First-principles data

Task: estimate the PBEsol result for gold replacing tantalum at the 71-degree mixed (1/2)⟨111⟩ dislocation in Ta in Im-3m (Burgers vector b = 1/2⟨111⟩, ξ = ⟨111⟩, glide on (110), linear defect density of 1 per 8.5 Å).
Answer: Au nearest-neighbour distance in bulk 2.86 Å and Löwdin charge of Au in the bulk 0.71 e